First-principles data

Within r²SCAN+rVV10, CrMoPt$_{8}$ (P4/m) is found to have a formation energy per atom of -0.24 eV/atom. Within HSE06, ordered In$_{0.5}$Al$_{0.5}$Sb (P$\bar{4}$m2) (biaxially strained by +1.6% in the (001) plane, cell otherwise fixed) is found to have a calculated E$_{g}$ (direct) of 0.948 eV, an E(ε) − E(0) of 5.606 meV per atom and a mean in-plane stress σ$_{∥}$ (positive = tensile) of 1.690 GPa. SiCl$_{3}$ (R$\bar{3}$) (at a pressure of 4 GPa) was studied in HSE06+BSE, where its E$_{b}$^exc of the direct-exciton ground state equals 1.341 eV, its excitation energy of the lowest-lying bright excitonic state equals 4.992 eV and its refractive index at 589 nm including excitonic effects equals 1.915. Mo$_{2}$GaC (P$\bar{6}$m2) was studied in TPSS, where its formation energy per atom equals -0.13 eV/atom.